* intermetallic OsAl [Pm-3m], Mn dissolved, rich limits from the elemental reference phases or the onset of spontaneous vacancy formation, neglecting secondary compound phases: r²SCAN (remark: this method missed its lab check; this route is in doubt) equilibrium activation energy for diffusion by the Os vacancy mechanism, relative to its most stable site (Os-rich limit) 4.52 eV, Al-rich equilibrium activation enthalpy of diffusion via V_Os, with its most stable site as the zero of energy 3.41 eV